r²SCAN + one-dimensional multiphonon theory with HSE06 coupling predicts that an osmium atom occupying a gallium lattice site in IGZO (InGaZnO₄) (#10) (cation-ordered structure, total magnetic moment 2 μB for q = +3 and 1 μB for q = +2) (remark: the carrier changes its orbital on the way; other routes probably dominate; the repulsion is overstated; such values missed their lab check badly, and real capture can be far faster) has a direct multiphonon-emission cross section for valence-band hole capture at 300 K, q = +2 of 1.5e-23 cm². DD-r²SCAN + one-dimensional multiphonon theory with HSE06 coupling gives Mg on Si's site next to a vacancy of N in β-Si3N4 (P63/m) (on the N site with 3 Si neighbours at a mean 1.73 Å, net spin 0 μB at charge -1 and 1 μB at charge -2) (remark: from an extrapolated curve; such values missed their lab check badly, and real capture can be far faster) a direct NMP electron capture cross section, 300 K, charge state -1 of 8.6e-21 cm². HSE06 + one-dimensional multiphonon theory gives the vacancy–zirconium complex (Va_{O}–Zr_{Hf}) in monoclinic hafnia (4-fold Hf-coordinated O site, mean distance 2.20 Å, total magnetic moment 1 μB for q = +1 and 0 μB for q = 0, metastable configuration for q = +1) (remark: other routes probably dominate; such values missed their lab check badly, and real capture can be far faster) a direct NMP electron capture cross section, 300 K, charge state +1 of 3.4e-17 cm², a direct NMP electron capture cross section, 150 K, charge state +1 of 1.3e-17 cm², a direct NMP electron capture cross section, 450 K, charge state +1 of 1e-16 cm², a direct multiphonon rate coefficient for electron capture at T = 300 K into the defect with initial charge q = +1 of 3.2e-10 cm³/s and an E_σ for electron capture near 300 K, initial charge state q = +1 of 0.06 eV. HISS + one-dimensional multiphonon theory with HSE06 coupling predicts that the vacancy–silicon complex (Va_{N}–Si_{Ga}) in wurtzite gallium nitride (#186) (overall spin moment 1 μB when the defect charge is +3, 0 μB when it is +2, metastable arrangement when it is +2) (remark: one charge is never the lowest (negative U); the pair isn't bound at some charges; from an extrapolated curve; other routes probably dominate; such values missed their lab check badly, and real capture can be far faster) has a direct NMP electron capture cross section, 300 K, charge state +3 of 1.1e-23 cm². r²SCAN + one-dimensional multiphonon theory with HSE06 coupling predicts that the tin–sulfur complex (Sn_{Si}–S_{Si}) in diamond cubic silicon (#227) (spin magnetic moments of 0 and 1 μB in charge states +2 and +1, respectively) (remark: other routes probably dominate; such values missed their lab check badly, and real capture can be far faster) has a direct multiphonon-emission cross section for valence-band hole capture at 300 K, q = +1 of 1.7e-21 cm². HISS + one-dimensional multiphonon theory with HSE06 coupling gives an iridium interstitial in 4H-silicon carbide (spin magnetic moments of 0 and 1 μB in charge states +3 and +2, respectively) (remark: one charge is never the lowest (negative U); from an extrapolated curve; other routes probably dominate; depends on where the coupling is taken; such values missed their lab check badly, and real capture can be far faster) a direct NMP electron capture cross section, 300 K, charge state +3 of 1e-22 cm². DD-r²SCAN + one-dimensional multiphonon theory with HSE06 coupling predicts that a manganese interstitial in zinc-blende Si₀.₅Ge₀.₅ (#216) (atomically ordered alloy, net magnetization 5 μB/cell (q = +2), 4 μB/cell (q = +1)) (remark: other routes probably dominate; such values missed their lab check badly, and real capture can be far faster) has a direct multiphonon-emission cross section for valence-band hole capture at 300 K, q = +1 of 4.7e-17 cm². r²SCAN + one-dimensional multiphonon theory with HSE06 coupling predicts that a fluorine atom occupying an oxygen lattice site in α-quartz silica (#154) (overall spin moment 1 μB when the defect charge is 0, 0 μB when it is -1, metastable arrangement when it is 0) (remark: one charge is never the lowest (negative U); it has rearranged away from the named sites; one vibration describes it poorly; other routes probably dominate; such values missed their lab check badly, and real capture can be far faster) has a direct multiphonon-emission cross section for valence-band hole capture at 300 K, q = -1 of 4.1e-16 cm². HISS + one-dimensional multiphonon theory with HSE06 coupling gives a carbon atom occupying an oxygen lattice site in beta-gallium(III) oxide (#12) (3-fold Ga-coordinated O site, mean distance 1.91 Å, total magnetic moment 1 μB for q = +3 and 0 μB for q = +2, metastable configuration for q = +2) (remark: it has rearranged away from the named sites; one charge is never the lowest (negative U); near or past the s-wave limit, so it only shows fast capture; such values missed their lab check badly, and real capture can be far faster) a direct NMP electron capture cross section, 300 K, charge state +3 of 8e-13 cm². HISS + one-dimensional multiphonon theory with HSE06 coupling gives Hg on Al's site in wurtzite AlN (P63mc) (net spin 1 μB at charge 0 and 0 μB at charge -1) (remark: from an extrapolated curve; other routes probably dominate; near or past the s-wave limit, so it only shows fast capture; such values missed their lab check badly, and real capture can be far faster) a direct multiphonon-emission cross section for valence-band hole capture at 300 K, q = -1 of 7.1e-16 cm². HISS + one-dimensional multiphonon theory with HSE06 coupling gives Sn on Ge's site next to interstitial H in diamond-cubic Ge (Fd-3m) (net spin 1 μB at charge 0 and 0 μB at charge -1) (remark: one charge is never the lowest (negative U); from an extrapolated curve; near or past the s-wave limit, so it only shows fast capture; such values missed their lab check badly, and real capture can be far faster) a direct multiphonon-emission cross section for valence-band hole capture at 300 K, q = -1 of 1.5e-16 cm². HISS + one-dimensional multiphonon theory with HSE06 coupling predicts that P on O's site in MgO (Fm-3m) (net spin 1 μB at charge +2 and 2 μB at charge +1) (remark: one charge is never the lowest (negative U); a lower electronic state was found; one vibration describes it poorly; other routes probably dominate; such values missed their lab check badly, and real capture can be far faster) has a direct NMP electron capture cross section, 300 K, charge state +2 of 4.1e-19 cm². DD-r²SCAN + one-dimensional multiphonon theory with HSE06 coupling gives Ir on Al's site in α-Al2O3 (R-3c) (net spin 0 μB at charge 0 and 1 μB at charge -1) (remark: from an extrapolated curve; such values missed their lab check badly, and real capture can be far faster) a direct NMP electron capture cross section, 300 K, charge state 0 of 6.1e-16 cm². r²SCAN + one-dimensional multiphonon theory with HSE06 coupling predicts that a silver atom occupying a titanium lattice site in rutile titanium dioxide (spin magnetic moments of 1 and 0 μB in charge states -2 and -3, respectively) (remark: depends on the cell's size; the host also self-traps holes; from an extrapolated curve; other routes probably dominate; depends on where the coupling is taken; such values missed their lab check badly, and real capture can be far faster) has a direct multiphonon-emission cross section for valence-band hole capture at 300 K, q = -3 of 9.7e-21 cm². DD-r²SCAN + one-dimensional multiphonon theory with HSE06 coupling predicts that a beryllium atom occupying an indium lattice site in bixbyite indium(III) oxide (#206) (In site in a shell of 6 O, mean radius 2.19 Å, charge states 0 and -1 with net moments of 1 μB and 0 μB respectively) (remark: the same atoms are lower as another defect; such values missed their lab check badly, and real capture can be far faster) has a direct NMP electron capture cross section, 300 K, charge state 0 of 1.5e-18 cm². r²SCAN + one-dimensional multiphonon theory with HSE06 coupling gives interstitial F in monoclinic ZrO2 (P21/c) (net spin 1 μB at charge 0 and 0 μB at charge -1, in a metastable form at charge 0) (remark: the host also self-traps holes; from an extrapolated curve; near or past the s-wave limit, so it only shows fast capture; such values missed their lab check badly, and real capture can be far faster) a direct multiphonon-emission cross section for valence-band hole capture at 300 K, q = -1 of 6.6e-15 cm².